DFT results

(0001) face of ruthenium with 25% of its hcp hollows filled by oxygen in a 2×2 superstructure, surface Ru atom (bonded to 9 Ru, and to C of the adsorbate; 1.1 Å below the adsorbate-free surface's top heavy atom) beside reacted GaEt3 (split into C4H10Ga (on Ru) and C2H5 (on Ru)), adsorption density 0.99 nm⁻² by r2SCAN on r2SCAN+rVV10 geometries (remark: other products may be lower) => initial-state Bader charge of Ru (no core hole) 0.13 e, final-state Bader charge of Ru, including the core-hole charge -0.20 e